Simulation summary

* Li2CrO4 (R-3): HSE theoretical smallest direct band-gap energy Eg,dir 4.43 eV, theoretical band gap including spin-orbit coupling 4.40 eV
* Sr3NpO6 (R-3): HSE theoretical smallest direct band-gap energy Eg,dir 4.41 eV
* Sn2TeS6 (P-31m): HSE theoretical smallest direct band-gap energy Eg,dir 1.98 eV, theoretical band gap including spin-orbit coupling 1.36 eV, theoretical spin-orbit-corrected direct band-gap energy 1.80 eV
* C11H12O5 (P-1): HSE theoretical smallest direct band-gap energy Eg,dir 5.36 eV, theoretical band gap including spin-orbit coupling 5.35 eV
* monoclinic Cd3TeO6: HSE theoretical smallest direct band-gap energy Eg,dir 2.38 eV, theoretical band gap including spin-orbit coupling 2.38 eV, theoretical spin-orbit-corrected direct band-gap energy 2.38 eV
* NiSc7I12 (R-3): HSE theoretical smallest direct band-gap energy Eg,dir 0.96 eV, theoretical band gap including spin-orbit coupling 0.93 eV
* C19H14N2O4 (P-1): r2SCAN+rVV10 theoretical smallest direct band-gap energy Eg,dir 1.58 eV
* C19H16N2O4 (P1): HSE theoretical smallest direct band-gap energy Eg,dir 3.00 eV, theoretical band gap including spin-orbit coupling 2.72 eV
* Ge3O4 (Pbam): HSE theoretical smallest direct band-gap energy Eg,dir 2.37 eV, theoretical band gap including spin-orbit coupling 2.33 eV
* ZrSb(PO4)3 (R3c): HSE theoretical smallest direct band-gap energy Eg,dir 4.40 eV, theoretical band gap including spin-orbit coupling 4.40 eV, theoretical spin-orbit-corrected direct band-gap energy 4.40 eV
* K2Cu2HgCl6 (C2/m): HSE theoretical smallest direct band-gap energy Eg,dir 1.73 eV, theoretical band gap including spin-orbit coupling 1.72 eV, theoretical spin-orbit-corrected direct band-gap energy 1.72 eV
* SrMn2S4 (Fdd2): HSE theoretical smallest direct band-gap energy Eg,dir 1.38 eV